Simulation summary

Task: estimate the r2SCAN ΔSCF on r2SCAN+rVV10 geometries result for a surface Ti atom (bonded to 5 O, and to N of the adsorbate; 1.6 Å below the adsorbate-free surface's top heavy atom) beside intact adsorbed benzotriazole on hydroxyl-covered anatase TiO2(001) with a terminal OH density of 4.7 × 10¹⁴ cm⁻² (coverage 0.78 per nm²) (remark: its lab check passed, but had no case like this; the real surface's full reconstruction is left out; its calibration, in a metal, may not carry over; less sure for a transition metal in a compound).
Answer: core-level Ti 2p3/2 binding energy (from the vacuum level of the adsorbate-free surface, calibrated to one measured line) 463.47 eV